baddeleyite-type hafnium(IV) oxide, C<sub>i</sub> defect, net spin 0 μB at charge 0 and 1 μB at charge -1, in a metastable form at charge -1; r2SCAN (remark: a lower electronic state was found; one charge is never the lowest (negative U); such energies were too low in their lab check); vertical excitation energy from the defect level to the CBM, initial charge state -1: 2.81 eV